First-principles data

Crystal & Case & Method & Remark & Result \\
\hline
SiMe3(NMe2) adsorbed on fluorinated wurtzite ZnO(10-10), with 11.9 F per nm² & coverage 0.75 per nm², intact & r2SCAN+rVV10 & the surface is metastable, as it has a lower form; a bond of the surface opens & minimum N-Zn distance between adsorbate N and surface Zn 2.02 Å; maximum change in Si–N bond length upon adsorption 0.093 Å; maximum change in C–N bond length upon adsorption 0.042 Å; maximum change in Si–C bond length upon adsorption -0.013 Å \\
pyridine adsorbed on bare amorphous InGaZnO4 & coverage 0.86 per nm², intact & r2SCAN+rVV10 & one small patch, and a learned potential made the glass & minimum N-Zn distance between adsorbate N and surface Zn 2.02 Å; maximum change in C–N bond length upon adsorption 0.011 Å \\